formula  system  theory  remark  log10 of the equilibrium fractional coverage by the intact molecule, ignoring reactions (250 °C)
amorphous Si3N4 with 4.3×10¹⁴ cm⁻² NH2 and 4.3×10¹⁴ cm⁻² NH  HfCl4 adsorbed on a full inhibitor layer of 1,2,4-triazole (bound by triazole + NH2* → C2H2N3* + NH3; 3.4 per nm²), lateral cell area 1.16 nm², under 10 Pa of gas  transition-state theory on HSE06-D3(BJ)//r2SCAN+rVV10  not checked against measurements; one patch of a glass that a learned potential made; the slab has a lower form; with estimated vibrations  0.0
bare TiN(100)  dicarbonyl(methylcyclopentadienyl)(nitrosyl)molybdenum adsorbed on a full inhibitor layer of bis(dimethylamino)dimethylsilane (bound by SiMe2(NMe2)2 → SiC4H12N* + C2H6N*; 1.1 per nm²), 1.78 nm² cell, gas at 10 Pa  transition-state theory on rev-vdW-DF2//r2SCAN+rVV10  not checked against measurements; it binds more strongly between the inhibitors; with estimated vibrations  -7.0